Simulation summary

Crystal & Space group & Method & Remark & Result \\
\hline
MgLi2SiS4 & C2 & PBEsol+D3(BJ) & doubtful: it includes the strain energy of another functional's geometry & energy relative to the ordered I$\bar{4}$2m structure -4.900 meV atom⁻¹ \\
CuCd$_{2}$ScTe$_{4}$ & No. 5 & B3PW91 & doubtful: it includes the strain energy of another functional's geometry & energy relative to the ordered I$\bar{4}$2m structure -1.055 meV atom⁻¹ \\
AgCd$_{2}$AlSe$_{4}$ & No. 38 & HSE06 & doubtful: it includes the strain energy of another functional's geometry & energy relative to the ordered I$\bar{4}$2m structure 94.16 meV atom⁻¹ \\
MgIn$_{2}$SnAs$_{4}$ & No. 5 & SCAN & doubtful: it includes the strain energy of another functional's geometry & energy relative to the ordered I$\bar{4}$2m structure 4.328 meV atom⁻¹ \\
Cu$_{2}$CdGeSe$_{4}$ & No. 39 & PBEsol & - & energy relative to the ordered I$\bar{4}$2m structure 16.63 meV atom⁻¹ \\
AgFe$_{2}$SbTe$_{4}$ & No. 5 & SevenNet-l3i5 (machine-learned potential) & doubtful: it relaxed to a cell whose proportions differ from the given one's by over 8% & energy relative to the ordered I$\bar{4}$2m structure -2.222 meV atom⁻¹ \\
Rb$_{2}$ZnGeSe$_{4}$ & No. 125 & PBEsol & - & energy relative to the ordered I$\bar{4}$2m structure 8.873 meV atom⁻¹; hole effective mass (harmonic mean over directions) 0.626 m_e \\
Cu2CdTiSe4 & Pmm2 & PBEsol & - & energy relative to the ordered I$\bar{4}$2m structure 32.94 meV atom⁻¹ \\
AgNaIn$_{2}$Te$_{4}$ & No. 38 & PET-OMAD-S (machine-learned potential) & - & energy relative to the ordered I$\bar{4}$2m structure 5.304 meV atom⁻¹ \\
Cu$_{2}$CrSe$_{4}$ & No. 40 & LDA & doubtful: it includes the strain energy of another functional's geometry & energy relative to the ordered I$\bar{4}$2m structure 134.1 meV atom⁻¹ \\
Mg$_{4}$SSe$_{2}$Te & No. 39 & WC & doubtful: it includes the strain energy of another functional's geometry & energy relative to the ordered I$\bar{4}$2m structure 5.646 meV atom⁻¹ \\
AgCd$_{2}$AlS$_{4}$ & No. 39 & r2SCAN & - & energy relative to the ordered I$\bar{4}$2m structure 41.90 meV atom⁻¹ \\
LiZn$_{2}$ScO$_{4}$ & No. 40 & r2SCAN & - & energy relative to the ordered I$\bar{4}$2m structure 17.55 meV atom⁻¹ \\
LiNaAl$_{2}$Se$_{4}$ & No. 38 & r2SCAN & - & energy relative to the ordered I$\bar{4}$2m structure 6.381 meV atom⁻¹ \\
Hg3ZnTe4 & Pmm2 & r2SCAN & - & energy relative to the ordered I$\bar{4}$2m structure 2.993 meV atom⁻¹ \\
CdHg$_{3}$S$_{4}$ & No. 38 & r2SCAN & - & energy relative to the ordered I$\bar{4}$2m structure -0.406 meV atom⁻¹ \\